| crystal | case | method | result |
|---|---|---|---|
| α-alumina | fluorine substitutional on oxygen neighboring a calcium substitutional on aluminum (F_O–Ca_Al), charge +2, spin 1, about C1 symmetry | r²SCAN on HSE06 geometries | net spin magnetization summed over all Al sites -0.03 electrons; net spin magnetization summed over all Ca sites 0.03 electrons; net spin magnetization summed over all F sites 0.00 electrons; net spin magnetization summed over all O sites 2.00 electrons |
| aluminum nitride | zirconium substitutional on aluminum neighboring a sulfur substitutional on nitrogen (Zr_Al–S_N), charge 0, spin 1, about C3v symmetry | r²SCAN on HSE06 geometries | net spin magnetization summed over all Al sites 0.42 electrons; net spin magnetization summed over all N sites 0.41 electrons; net spin magnetization summed over all S sites 0.14 electrons; net spin magnetization summed over all Zr sites 1.03 electrons |